{"compound": "Cr2Ta5", "space_group": "C2/m, #12", "method": "MACE-MPA-0 (machine-learned potential)", "energy of formation [eV/atom]": 0.00}
{"compound": "HfZr2N", "space_group": "Cmc21", "system": "-4.5% biaxial strain in the (010) plane", "method": "PBEsol", "volume [Å³/atom]": 16.4}